Calculated properties

[ωB97M-V//r2SCAN+rVV10] NH2/NH-terminated amorphous Si3N4 (4.3 NH2/nm², 4.3 NH/nm²), HfCl4 adsorbed on a full inhibitor layer of trichloro(propyl)silane (bound by Si(nPr)Cl3 + H* → SiC3H7Cl2* + HCl; 2.6 per nm²), less one molecule per cell,, lateral cell area: 1.16 nm² (remark: not checked against measurements; one patch of a glass that a learned potential made; the slab has a lower form): molecular ΔE_ads (negative for binding) = -0.62 eV
[r2SCAN+rVV10] clean tungsten (110) surface, bis(cyclopentadienyl)dimethylhafnium adsorbed on a full inhibitor layer of bis(dimethylamino)dimethylsilane (bound by SiMe2(NMe2)2 → SiC4H12N* + C2H6N*; 1.3 per nm²), lateral cell area: 1.48 nm² (remark: not checked against measurements): molecular ΔE_ads (negative for binding) = -0.75 eV
[rev-vdW-DF2//r2SCAN+rVV10] amorphous Ta2O5 with 4.7 OH/nm², MoO2Cl2 adsorbed on a full inhibitor layer of (dimethylamino)trimethylsilane (bound by SiMe3(NMe2) + H* → SiC3H9* + C2H7N; 3.9 per nm²), lateral cell area: 1.27 nm² (remark: not checked against measurements; one patch of a glass that a learned potential made; the slab has a lower form): molecular ΔE_ads (negative for binding) = -0.35 eV
[optB88-vdW//r2SCAN+rVV10] clean ruthenium (0001) surface, ethanol adsorbed, lateral cell area: 1.01 nm² (remark: not checked against measurements): molecular ΔE_ads (negative for binding) = -0.85 eV